Calculated properties

- brownmillerite Ca2Al2O5: r2SCAN meta-GGA formation energy -3.31 eV/atom [experiment: Ca2Al2O5 (amorphous): formation enthalpy -695 kcal/mol (298 K, glass)]
- orthorhombic copper palladium oxide (CuPd3O4) (space group Cmmm): r²SCAN+U formation energy -0.71 eV/atom
- monoclinic copper zinc nickel oxide (Cu2ZnNiO4) (space group P2/c): r²SCAN+U formation energy -1.09 eV/atom
- cubic V6GeAs (space group Pm-3): r2SCAN meta-GGA formation energy -0.47 eV/atom
- rhombohedral magnesium zirconium hydride (MgZrH4) (space group R-3m): r2SCAN meta-GGA formation energy -0.44 eV/atom
- tetragonal Mg2SeS (space group I-42d): r2SCAN meta-GGA formation energy -1.55 eV/atom
- Cs2Cr3Te4 (space group C2/c): r2SCAN meta-GGA formation energy -0.70 eV/atom
- monoclinic niobium vanadium oxide (Nb2V2O5) (space group C2/m): r²SCAN+U formation energy -2.35 eV/atom
- hexagonal lithium copper oxide (LiCuO2) (space group P63/m): r²SCAN+U formation energy -1.18 eV/atom
- orthorhombic AlTeI (space group Pnma): r²SCAN+rVV10 formation energy -0.63 eV/atom
- monoclinic zinc beryllium telluride (ZnBe3Te4) (space group C2): r2SCAN meta-GGA formation energy -0.48 eV/atom
- tetragonal titanium tantalum oxide (Ti3TaO8) (space group P-4m2): r2SCAN meta-GGA formation energy -3.23 eV/atom
- hexagonal LiMgTa2S4Cl (space group P-6c2): r2SCAN meta-GGA formation energy -1.50 eV/atom
- AgMg2ScS4 (space group I4/mmm): r²SCAN+rVV10 formation energy -1.51 eV/atom
- monoclinic CsRb2Ag2GaS4 (space group P21/c): r²SCAN+rVV10 formation energy -0.97 eV/atom
- orthorhombic molybdenum carbide (Mo3C2) (space group Pnnm): r2SCAN meta-GGA formation energy -0.06 eV/atom [experiment: Mo3C2 (phase not stated): formation enthalpy -64 kJ/mol]